compound; symmetry; system; functional; result
tetragonal CoMoCu intermetallic; P4/nmm, no. 129; -; DFT-r2SCAN; lowest optical phonon at the zone centre (negative if imaginary) 109.1 cm⁻¹
tetragonal YScZr intermetallic; I4mm, no. 107; -; DFT-r2SCAN; energy of formation 0.08 eV/atom
Cd8S6SeTe; R3m; +1% uniaxial strain along [0001]; PET-OMAD-S (machine-learned potential); volume 26.3 Å³/atom
Cu2Al3; P-3m1; -; DFT (LDA); density of states within about 0.2 eV of the Fermi level 0.258 states/eV per atom